crystal, space group, system, functional, remark, result
TiRu, Pm-3m, "vacancy-assisted Cd migration, Ti-site substitutional–vacancy pair, vacancy also on the Ti site", RPBE on r2SCAN geometries, not checked against measurements; an upper bound; activation energies built on it missed their lab check, "E_m (3D) 2.35 eV; highest saddle-point energy for solute jumps, relative to the most stable solute–vacancy pair 2.03 eV"
CeO2, Fm-3m, "fluorite-type structure, in shear on (001) along [100], other stresses relaxed", r²SCAN, -, d(Ce–O) of the most stretched bond at shear strain γ = 0% 2.356 Å; d(Ce–O) of the most stretched bond at shear strain γ = 1.4% 2.366 Å; d(Ce–O) of the most stretched bond at shear strain γ = 3.5% 2.382 Å; d(Ce–O) of the most stretched bond at shear strain γ = 7% 2.410 Å; d(Ce–O) of the most stretched bond at shear strain γ = 10.5% 2.441 Å; d(Ce–O) of the most stretched bond at shear strain γ = 14% 2.474 Å